DFT results

With LDA, we obtain for NbTaIn2O8 in No. 3 (remark: doubtful: it includes the strain energy of another functional's geometry) an alloy formation enthalpy from the P2/c parent compounds InTaO4 and InNbO4 of -0.106 meV per atom.